RPBE//rev-vdW-DF2 gives dissociation of adsorbed N2H4 into 2 adsorbed NH2 on Rh(111) at a F precoverage of 11.9 nm⁻² (surface cell area 1.01 nm²) (remark: any barrier to entering the layer is left out) a transition-state energy relative to the gas-phase reactant of 0.40 eV. DD-PBE0 on HSE06 geometries gives a complex of a substitutional Si impurity at the La site and a substitutional Ge impurity at the La site in hexagonal lanthanum sesquioxide (charge -1, spin 1/2, about C1 symmetry, nucleus: La with 7 O at 2.32 to 2.75 Å, 3.86 Å from the atom with the most spin) (remark: this charge is never the stable one) a N↑ − N↓ in the atom's Voronoi cell of 0.004 electrons. HSE06 on r2SCAN geometries gives an In atom (with a share of the trapped electrons; neighbours O at 2.11, 2.16, 2.27 and 2.48 Å; nearest metal In at 2.82 Å; 3.01 Å from the defect) at an O vacancy (charge 0; the missing O was bonded to 2 In, 1 Ga and 1 Zn; nearest metals Ga at 2.2 Å, Zn at 2.2 Å, In at 2.3 Å, In at 2.6 Å and In at 3.0 Å) in amorphous 2:1:1 indium-gallium-zinc oxide (remark: such values missed their lab check, which had only other elements; a learned potential made the glass; includes a lasting rearrangement of the glass) a quadrupole coupling constant C_Q of ¹¹⁵In of -391 MHz and a ηQ of 0.64. DD-PBE0 on HSE06 geometries gives a complex of a missing O atom and a substitutional Al impurity at the Si site in zircon-type ZrSiO4 (charge +2, spin 1/2, about C1 symmetry, nucleus: Zr with 8 O at 2.11 to 2.31 Å, 2.18 Å from the atom with the most spin) a ⁹¹Zr quadrupole coupling constant CQ of -20.8 MHz and a N↑ − N↓ in the atom's Voronoi cell of -0.008 electrons. one-shot HSE06 on r2SCAN+rVV10 orbitals and geometries predicts that a free-standing (001) slab of antipolar orthorhombic (Pbca) Hf0.5Zr0.5O2 with 6 cation layers (indexing cell: 10.0 × 5.2 × 5.1 Å, cation order: alternating Hf/Zr planes, H2O coverage: 2 per 53 Å² cell on each face) (remark: the same calculation in r2SCAN+rVV10 missed its lab check; the bare film is only metastable) has a [E(slab + n H2O) − E(bare slab) − n E(H2O)]/n of -2.153 eV. PBEsol gives a single Fe adatom on Cu(100) (remark: the same calculation in r2SCAN+rVV10 missed its lab check on metal adatoms) an adsorption energy relative to the free atom (negative = bound) of -3.566 eV. r2SCAN+rVV10 predicts that a single F adatom on bare TaC(100) has a distance to the closest Ta atom at the energetically most favorable site of 1.90 Å, a zad − z_top(clean) at the lowest-energy site of 2.01 Å, a net Bader charge at the lowest-energy adsorption site of -0.70 e and an absolute value of the Hirshfeld-projected spin moment on the adatom, most stable site of 0.00 Bohr magnetons. r2SCAN+rVV10 gives CH4(ads) on bare α-phase Al2O3(1-102) (non-dissociative adsorption, θ = 0.82 nm⁻²) a net QTAIM charge of the adsorbate of -0.01 e and a ΔE_vac on adsorption of -0.20 eV. r2SCAN predicts that a Ga atom (bonded to 4 O; 3.77 Å from the defect) at interstitial H (charge -1; as H on metal; nearest metals Ga at 1.5 Å, Ga at 2.3 Å, Ga at 2.9 Å, Ga at 3.3 Å and In at 3.4 Å) in amorphous oxide of In and Ga in the atomic ratio 1:5 (remark: not checked against measurements; a learned potential made the glass; usually not the lowest form at this charge; without the cell's charged background, about 0.2 eV higher per unit of positive charge; with the core hole its sign may differ) has an initial-state contribution to the Ga 1s binding energy shift from the average over Ga atoms in the defect-free film of 0.48 eV and an initial-state Ga 1s core-level binding energy shift relative to the same atom in the defect-free structure of 0.11 eV. PBEsol on rescaled r2SCAN geometries gives a self-supporting film (orientation (101), thickness 1.13 nm) of ditungsten nitride (W2N) (I41/amd, no. 141) (18 atomic layers thick, W termination on both surfaces, each cut 0.94 Å above the underlying N/W plane, T = 300 K, I ∥ [1-1-1]) (remark: not checked against measurements; functionals differ widely on its moments) a conductance per unit width in the ballistic limit of 6.42 G₀/nm, a ballistic electrical conductance divided by cross-section area of 0.442 ×10¹⁵ S/m², a ratio of ballistic conductance per cross-sectional area to that of the bulk of 0.525 and a ratio of electrical conductivity to that of the bulk for a common constant relaxation time of 0.240. r2SCAN gives In_Ti in a-Ti35Al15N50 (arithmetic mean over sites) (remark: a learned potential made the glass) a Bader effective charge of In, positive for electron loss of 1.06 e, a Bader atomic volume of In of 16.1 Å^3, a magnetic moment on In of 0 Bohr magnetons and a nearest-neighbour distance from In of 2.14 Å. r2SCAN + one-dimensional multiphonon theory with HSE06 coupling predicts that a complex of interstitial H and a substitutional P impurity at the Si site in α-quartz silicon(IV) oxide (N↑ − N↓ equivalent to 1 μB at q = +1 and 0 μB at q = 0, higher-lying local minimum at q = 0) (remark: it has rearranged away from the named sites; one charge is never the lowest (negative U); one vibration describes it poorly; other routes probably dominate; such values missed their lab check badly, and real capture can be far faster) has a σn(T = 300 K) for direct multiphonon capture of an electron at a defect of charge +1 of 1.1e-23 cm².